r²SCAN+rVV10 predicts that amorphous HfO₂, initial OH coverage 6.7 nm⁻², adsorbed HCl amount 5.0 nm⁻² (1.20 nm² cell) (remark: a rebuilt layer, which a real surface needn't reach; one patch of a glass that a learned potential made) has a mean Bader charge before the modification (surface Hf bonded to 1 Cl of the added atoms) of 2.72 e, a mean Bader charge after the modification (surface Hf bonded to 1 Cl of the added atoms) of 2.70 e, a mean length of the intact back bonds to O before the modification (surface Hf bonded to 1 Cl of the added atoms) of 2.166 Å and a mean length of the intact back bonds to O after the modification (surface Hf bonded to 1 Cl of the added atoms) of 2.159 Å.